formula & case & functional & remark & result \\
\hline
alpha-Zr & - & DFT-PBE & doubtful & mean Fermi velocity 2.964 10⁵ m/s \\
D022 Al$_{3}$V & +4.5% axial strain in the [110] direction & DFT-PBEsol & - & mean Fermi velocity 2.036 10⁵ m/s; energy relative to the unstrained cell 23.85 meV/atom; uniaxial stress, positive in tension 11.08 GPa \\